Simulation summary

We ran PBEsol on HSE06 geometries on a B dopant on an Al site neighboring a C dopant on a N site in AlN (aluminium nitride) (charge +2, spin 1/2, about Cs symmetry, nucleus: Al with 4 N at 1.86 to 2.02 Å, 3.13 Å from the atom with the most spin, mean of 2 alike) (remark: the isotropic part lacks core polarization) and found that its ²⁷Al Fermi contact coupling A_iso is 36.4 MHz and its axial part b of the aluminum-27 hyperfine interaction (A∥ = A_iso + 2b) is 3.55 MHz.
We ran HSE06 on a Ga dangling bond (backed by two As and one O) with an added Cl near the Al2O3/cation-terminated In0.5Ga0.5As(001) interface (0.3 Å into the In0.5Ga0.5As from interface 2, the lower cation-terminated (001) face of In0.5Ga0.5As against Al2O3) (remark: one site in one model; shallow levels aren't counted; a lower structure may be missing; the passivant also bonds to other atoms) and found that its stable charge state across the In0.5Ga0.5As band gap is 0.00 e.
When the reaction SiH2Cl2(g) + NH2* → NH(SiH2Cl)* + HCl(g) (exchange with a surface group; the two bonds swap partners) at a surface Ga atom on otherwise bare GaN(10-10) (a neighbouring N bears H, 1.32 nm² cell) is calculated with r2SCAN+rVV10 (remark: not checked against measurements; a barrierless path may exist; a lower path may exist), the barrier height with respect to an intermediate is 1.57 eV, the relative energy of the transition state (zero = separated reactants) is -0.65 eV, the ΔE‡_rev (referenced to an intermediate) is 1.18 eV and the overall energy barrier including desorption (largest rise from any state to a later one) is 1.79 eV.
We ran PBEsol at r2SCAN's lattice on a Ge dopant on a La site neighboring interstitial O in hexagonal lanthanum sesquioxide (charge -1, C1 but nearly Cs symmetry) (remark: the structure may be metastable in r2SCAN; the structure changed as it relaxed) and found that its bond length r(O–Ge) in the defect centre is 1.751 Å.
When atomic N adsorbed on hydroxylated monoclinic ZrO2(-111), with 2.3 terminal OH, 2.3 bridging OH and 2.3 H2O per nm² (coverage 0.75 per nm², reacted: NOH2 (with H2O from the surface, on Zr)) is calculated with rev-vdW-DF2//r2SCAN+rVV10 (remark: not checked against measurements; other products may be lower), the adsorption energy of the reacted state relative to the gas-phase molecule (negative if exothermic) is -2.28 eV.
We ran PBEsol on HSE06 geometries on a Si vacancy with added 4 H (charge 0; 3.4 Å into the Si from the interface; nearest its centre are H at 1.1 Å, H at 1.2 Å and H at 1.2 Å) in a stack of SiO2/Si(001) (model 3) (remark: atoms' shifts narrowly missed their lab check; one small model of the interface) and found that its defect-induced ΔE_B(Si 2p) (initial state, averaged over 2 atoms 4.0 Å from the defect center, lower of 2 distinct values there) is -0.09 eV, its initial-state contribution to the defect-induced Si 2p binding-energy shift ΔE_B of an individual atom 4.0 Å from the defect center (algebraically higher of 2 distinct shifts at that distance) is -0.04 eV, its defect-induced Si 2p BE shift without final-state effects (mean of 3 atoms 4.1 Å from the defect center) is -0.06 eV, its defect-induced initial-state O 1s core-level shift for one atom 4.2 Å from the defect center is -0.01 eV, its defect-induced ΔE_B(Si 2p) (initial state, one atom 4.3 Å from the defect center, lower of 2 distinct values there) is -0.15 eV and its initial-state contribution to the defect-induced Si 2p binding-energy shift ΔE_B of an individual atom 4.3 Å from the defect center (algebraically higher of 2 distinct shifts at that distance) is 0.02 eV.
When P trapped at a vacancy of C in cubic TaC (tantalum(IV) carbide) [Fm-3m, no. 225] (P next to 6 Ta) is calculated with r2SCAN, the P Bader charge is -1.41 e and the P Bader volume is 15.9 Å3.
When a Ga atom (bonded to 4 O; 3.98 Å from the defect) at interstitial H (charge +1; as a hydroxyl; nearest metals Ga at 2.3 Å, Ga at 2.8 Å, Ga at 2.9 Å, Zn at 2.9 Å and Ga at 3.1 Å) in amorphous Ga-Zn oxide (Ga:Zn = 5:1) is calculated with r2SCAN (remark: not checked against measurements; a learned potential made the glass; without the cell's charged background, about 0.2 eV higher per unit of positive charge; with the core hole its sign may differ), the initial-state Ga 1s core-level binding energy shift relative to the Ga average in the defect-free film is 0.10 eV and the change in the atom's initial-state Ga 1s binding energy on introducing the defect is 0.14 eV.
When a Rh dopant on a Hf site in baddeleyite-type hafnium(IV) oxide (charge 0, spin 1/2, about C1 symmetry, nucleus: O with 1 Rh at 1.96 Å and 2 Hf at 2.07 to 2.09 Å, 1.96 Å from the atom with the most spin) is calculated with DD-PBE0 on HSE06 geometries, the isotropic hyperfine parameter a for ¹⁷O is -0.71 MHz, the uniaxial hyperfine constant b of the oxygen-17 nucleus (A∥ = a + 2b) is -3.83 MHz, the ¹⁷O nuclear quadrupole coupling e²Qq/h is -6.54 MHz and the spin-up minus spin-down electron count in the atom's Voronoi cell is 0.002 electrons.
When a short-circuited W(110)/HfO2(001)/W(110) capacitor with a polar Pca2_1 film (8 cation planes thick, bcc W strained to fit the film, abrupt single-domain model, polarization counted from cubic fluorite, with 1 O removed for each outermost cation at its top interface, polarized toward the top interface, planes counted from the interface that the polarization points away from) is calculated with r2SCAN+rVV10 (remark: not checked against measurements), the average atoms-in-molecules (AIM) charge per cation in cation layer 1 is 2.42 e, the average atoms-in-molecules (AIM) charge per cation in cation layer 2 is 2.66 e, the average atoms-in-molecules (AIM) charge per cation in cation layer 3 is 2.66 e, the average atoms-in-molecules (AIM) charge per cation in cation layer 4 is 2.66 e, the average atoms-in-molecules (AIM) charge per cation in cation layer 5 is 2.66 e and the average atoms-in-molecules (AIM) charge per cation in cation layer 6 is 2.65 e.
When single H atom on RhAl(110) (Al/Rh termination) with 8.9 preadsorbed CH3 per nm² (1.01 nm² cell) is calculated with r2SCAN+rVV10//rev-vdW-DF2 (remark: the same calculation in rev-vdW-DF2 missed its lab check on clean surfaces), the H2(g)-referenced formation energy is -0.26 eV and the coverage-induced change in adsorption energy from the clean surface (positive if weaker) is 0.34 eV.
We ran r2SCAN on an O atom (bonded to 2 In and 2 Zn; 3.20 Å from the defect) at an O vacancy (charge +2; the missing O was bonded to 2 In and 1 Zn; nearest metals In at 2.1 Å, Zn at 2.2 Å, In at 2.3 Å, Zn at 2.6 Å and Zn at 3.2 Å) in In-Zn-O in the amorphous phase (In:Zn at. ratio 1:2) (remark: not checked against measurements; a learned potential made the glass; without the cell's charged background, about 0.2 eV higher per unit of positive charge; with the core hole its sign may differ) and found that its initial-state O 1s core-level binding energy shift relative to the O average in the defect-free film is -0.06 eV and its change in the atom's initial-state O 1s binding energy on introducing the defect is 0.40 eV.